DFT-HSE06 gives the (100) InMg2SnSr surface (space group I4mm, tetragonal) (film 9.3 angstroms in thickness) (remark: doubtful) a DOS near EF (about ±0.2 eV) of 0.295 states/eV per atom.
rVV10 predicts that a sheet of YCuMnTe3 (space group Cmcm) (1 layer) has a DOS near EF (about ±0.2 eV) of 0.236 states/eV per atom, a spin polarisation in the vicinity of the Fermi level of 10.28 % and a maximum spin magnetic moment on a single atom of 4.083 μ_B.
DFT-r2SCAN gives the (100) surface of Fe3N2 (space group Pnma) (5.7 Å film) a DOS near EF (about ±0.2 eV) of 0.365 states/eV per atom, a spin polarisation in the vicinity of the Fermi level of -80.28 % and a maximum spin magnetic moment on a single atom of 3.071 μ_B.
DFT-HSE06 gives the (100) Pd2Ta surface (space group Immm, orthorhombic) (film 4.3 angstroms in thickness) a DOS near EF (about ±0.2 eV) of 0.503 states/eV per atom.
DFT-r2SCAN predicts that a thin (100)-oriented layer of ScSnSr (about 7 Å thick, orientation given in the ordered crystal's axes, with manganese in place of the outermost scandium) has a DOS near EF (about ±0.2 eV) of 0.409 states/eV per atom, a spin polarisation in the vicinity of the Fermi level of 20.59 % and a maximum spin magnetic moment on a single atom of 4.127 μ_B.
DFT-PBEsol predicts that the (11-20) Pd3Sc2Sn2 surface (space group R3m, rhombohedral) (film 11.3 angstroms in thickness) has a DOS near EF (about ±0.2 eV) of 0.676 states/eV per atom.
DFT-r2SCAN predicts that a thin (110)-oriented layer of Ni4Pd (≈8-Å-thick layer, film plane {210} in the underlying cubic frame) has a DOS near EF (about ±0.2 eV) of 1.211 states/eV per atom, a spin polarisation in the vicinity of the Fermi level of -73.21 % and a maximum spin magnetic moment on a single atom of 0.979 μ_B.
DFT-PBEsol gives the (001) In6LaNi4 surface (space group I-42m, tetragonal) (film 9.5 angstroms in thickness) a DOS near EF (about ±0.2 eV) of 0.706 states/eV per atom.
DFT-PBEsol gives the (11-20) surface of La2RuAlO6 (space group R-3) (11.1 Å film) a DOS near EF (about ±0.2 eV) of 0.417 states/eV per atom, a spin polarisation in the vicinity of the Fermi level of -89.74 % and a maximum spin magnetic moment on a single atom of 0.643 μ_B.
DFT-r2SCAN gives a thin (110)-oriented layer of CdLu (~13 Å thick, outermost Cd replaced by Hg) a DOS near EF (about ±0.2 eV) of 0.622 states/eV per atom.
HSE12 predicts that the (11-20) surface of CaYRh4Sn2 (space group P-6m2) (11.1 Å film) has a DOS near EF (about ±0.2 eV) of 0.356 states/eV per atom.
MVS gives the (100) MoTa5 surface (space group C2/m, monoclinic) (film 9.8 angstroms in thickness) a DOS near EF (about ±0.2 eV) of 0.686 states/eV per atom.